DFT results

DFT (PBEsol) predicts that Li2CuRh3S6 in R-3 (remark: doubtful: the cell and its end members may not have kept one structure) has an energy of mixing from LiRhS2 and CuRhS2 in the P-3m1 structure of 4.206 meV/atom.